HSE06 (partly with r2SCAN force constants) + T-matrix and Boltzmann transport gives the Y_Si defect in diamond cubic Si (Fd-3m) (charge -1, Y relaxed off the site, no free-carrier scattering) (remark: the same calculation in r2SCAN missed its lab check on dopants that give free carriers; rough, as it's largely extrapolated to long waves; from a small supercell, whose images affect the defect strongly; rough, as an atom is too loosely held to be harmonic) a κL at room temperature with 1 × 10²¹ defects/cm³ of 11.3 W/m·K.